Computed values

## Ag2CdF4 in Cmmm
DFT (r2SCAN) results
Ag 4d electron count per atom (filled states): 10
occupied Ag 4d band centre relative to the VBM: -1.22 eV
Cd 4d electron count per atom (filled states): 10
occupied Cd 4d band centre relative to the VBM: -6.97 eV
F 2p electron count per atom (filled states): 5.7
occupied F 2p band centre relative to the VBM: -3.97 eV

## Zn2GeSiAs4 in I-42m
DFT (r2SCAN) results
As 4s electron count per atom (filled states): 1.7
occupied As 4s band centre relative to the VBM: -11.29 eV
As 4p electron count per atom (filled states): 4.0
occupied As 4p band centre relative to the VBM: -3.29 eV

## La2Pd6BSb in R-3m
DFT (r2SCAN) results
B 2p electron count per atom (filled states): 2.5
band center ε_2p − EF of occupied B states: -4.50 eV
Sb 5s electron count per atom (filled states): 1.5
band center ε_5s − EF of occupied Sb states: -10.22 eV
Sb 5p electron count per atom (filled states): 3.6
band center ε_5p − EF of occupied Sb states: -3.37 eV

## Ti3NiPt2 intermetallic in Cmmm
DFT (r2SCAN) results
Ti 3d electron count per atom (filled states): 2.9
band center ε_3d − EF of occupied Ti states: -2.08 eV
Ni 3d electron count per atom (filled states): 8.8
band center ε_3d − EF of occupied Ni states: -2.13 eV
Pt 5d electron count per atom (filled states): 8.9
band center ε_5d − EF of occupied Pt states: -4.29 eV

## SbP2O7 in P21/c
DFT (r2SCAN) results
Sb 5s electron count per atom (filled states): 1.3
occupied Sb 5s band centre relative to the VBM: -7.81 eV
Sb 5p electron count per atom (filled states): 1.2
occupied Sb 5p band centre relative to the VBM: -8.01 eV
P 3p electron count per atom (filled states): 1.0
occupied P 3p band centre relative to the VBM: -7.44 eV

## LaPt2Ga in Pnma
DFT (r2SCAN) results
La 5d electron count per atom (filled states): 2.1
band center ε_5d − EF of occupied La states: -3.05 eV
La 4f electron count per atom (filled states): 0.2
band center ε_4f − EF of occupied La states: -2.33 eV
Pt 5d electron count per atom (filled states): 9.0
band center ε_5d − EF of occupied Pt states: -3.27 eV

## Pd15CuZn4 intermetallic in P4/mmm
DFT (r2SCAN) results
Pd 4d electron count per atom (filled states): 9.4
band center ε_4d − EF of occupied Pd states: -2.65 eV
Cu 3d electron count per atom (filled states): 9.7
band center ε_3d − EF of occupied Cu states: -2.19 eV
Zn 3d electron count per atom (filled states): 10
band center ε_3d − EF of occupied Zn states: -7.02 eV

## TaMnFe2C in P4/mmm
DFT (r2SCAN) results
Ta 5d electron count per atom (filled states): 3.9
band center ε_5d − EF of occupied Ta states: -2.92 eV
Mn 3d electron count per atom (filled states): 5.8
band center ε_3d − EF of occupied Mn states: -2.30 eV
Fe 3d electron count per atom (filled states): 6.7
band center ε_3d − EF of occupied Fe states: -2.81 eV

## Y3Mg3C in Fd-3m
DFT (r2SCAN) results
Y 4d electron count per atom (filled states): 2.2
band center ε_4d − EF of occupied Y states: -1.40 eV
C 2p electron count per atom (filled states): 3.4
band center ε_2p − EF of occupied C states: -1.82 eV

## Ni6ZnGa5 intermetallic in Cmmm
DFT (r2SCAN) results
Ni 3d electron count per atom (filled states): 8.9
band center ε_3d − EF of occupied Ni states: -2.13 eV
Zn 3d electron count per atom (filled states): 9.9
band center ε_3d − EF of occupied Zn states: -7.69 eV
Ga 4s electron count per atom (filled states): 1.1
band center ε_4s − EF of occupied Ga states: -7.82 eV

## Sc5Rh2In4 in Pbam
DFT (r2SCAN) results
Sc 3d electron count per atom (filled states): 1.8
band center ε_3d − EF of occupied Sc states: -1.86 eV
Rh 4d electron count per atom (filled states): 8.4
band center ε_4d − EF of occupied Rh states: -2.63 eV
In 5s electron count per atom (filled states): 1.2
band center ε_5s − EF of occupied In states: -5.91 eV

## Ge2AsTe3 in Immm
r2SCAN+rVV10 results
As 4p electron count per atom (filled states): 3.2
band center ε_4p − EF of occupied As states: -3.83 eV
Te 5s electron count per atom (filled states): 1.8
band center ε_5s − EF of occupied Te states: -11.86 eV
Te 5p electron count per atom (filled states): 4.0
band center ε_5p − EF of occupied Te states: -3.66 eV

## La2RuRhP2O2 in P-4m2
DFT (r2SCAN) results
La 5d electron count per atom (filled states): 1.4
band center ε_5d − EF of occupied La states: -4.45 eV
La 4f electron count per atom (filled states): 0.2
band center ε_4f − EF of occupied La states: -3.60 eV
Ru 4d electron count per atom (filled states): 7.4
band center ε_4d − EF of occupied Ru states: -3.30 eV

## C2H10F7N2Ta in C2/c
r2SCAN+rVV10 results
C 2p electron count per atom (filled states): 3.0
occupied C 2p band centre relative to the VBM: -3.38 eV
F 2p electron count per atom (filled states): 5.6
occupied F 2p band centre relative to the VBM: -1.96 eV

## Mg3Ta2Al18 intermetallic in Fd-3m
DFT (r2SCAN) results
Ta 5d electron count per atom (filled states): 4.7
band center ε_5d − EF of occupied Ta states: -2.74 eV
Al 3p electron count per atom (filled states): 2.2
band center ε_3p − EF of occupied Al states: -4.01 eV

## La2ZnSi in Fm-3m
DFT (r2SCAN) results
Si 3p electron count per atom (filled states): 2.9
band center ε_3p − EF of occupied Si states: -1.92 eV

## Gd(SO4)(OH) in P21/c
DFT (r2SCAN) results
Gd 5d electron count per atom (filled states): 1.1
occupied Gd 5d band centre relative to the VBM: -3.40 eV
Gd 4f electron count per atom (filled states): 7.0
occupied Gd 4f band centre relative to the VBM: -2.42 eV
H 1s electron count per atom (filled states): 0.3
occupied H 1s band centre relative to the VBM: -4.75 eV

## zinc beryllium sulfide (Zn4BeS5) in I-4m2
DFT (r2SCAN) results
Zn 3d electron count per atom (filled states): 10
occupied Zn 3d band centre relative to the VBM: -6.17 eV
S 3p electron count per atom (filled states): 5.1
occupied S 3p band centre relative to the VBM: -2.71 eV

## PdSe2S4Br2 in P-1
r2SCAN+rVV10 results
Pd 4d electron count per atom (filled states): 8.9
occupied Pd 4d band centre relative to the VBM: -2.23 eV
Se 4p electron count per atom (filled states): 3.8
S 3p electron count per atom (filled states): 4.1
Br 4p electron count per atom (filled states): 5.4
occupied Br 4p band centre relative to the VBM: -2.01 eV

## C7H7AgO3S in P21/c
r2SCAN+rVV10 results
O 2p electron count per atom (filled states): 4.9
occupied O 2p band centre relative to the VBM: -4.01 eV
S 3p electron count per atom (filled states): 1.4
occupied S 3p band centre relative to the VBM: -7.20 eV

## TlYSe2 in P63/mmc
r2SCAN+rVV10 results
Tl 6s electron count per atom (filled states): 1.9
occupied Tl 6s band centre relative to the VBM: -4.91 eV
Tl 6p electron count per atom (filled states): 0.9
Y 4d electron count per atom (filled states): 1.8
Se 4p electron count per atom (filled states): 4.7
occupied Se 4p band centre relative to the VBM: -2.55 eV

## cubic ZrV2O7 in Pa-3
DFT (r2SCAN) results
Zr 4d electron count per atom (filled states): 1.6
occupied Zr 4d band centre relative to the VBM: -2.96 eV
V 3d electron count per atom (filled states): 2.9
occupied V 3d band centre relative to the VBM: -3.08 eV
O 2p electron count per atom (filled states): 4.8
occupied O 2p band centre relative to the VBM: -1.95 eV

## francium thallium iron oxide (Fr2TlFeO4) in I-4
r2SCAN+U results
O 2p electron count per atom (filled states): 5.1
occupied O 2p band centre relative to the VBM: -1.71 eV

## LiY2Os in Fm-3m
DFT (r2SCAN) results
Y 4d electron count per atom (filled states): 2.2
band center ε_4d − EF of occupied Y states: -1.73 eV
Os 5d electron count per atom (filled states): 7.3
band center ε_5d − EF of occupied Os states: -1.71 eV